First-principles data

When Ba<sub>2</sub>Te (R-3m) is calculated with r2SCAN, the magnetic moment is 0.00 μB per atom.